{"formula": "La8P4S3", "sg": "C2/m", "xc": "HSEsol", "density of states within about 0.4 eV of the Fermi level [states/eV per atom]": 0.425}
{"formula": "V3Mo4", "sg": "R-3", "case": "Cr_{Mo} (next to 2 Mo and 6 V), substituted fraction x = 1/16", "xc": "LDA", "density of states within about 0.4 eV of the Fermi level [states/eV per atom]": 0.757}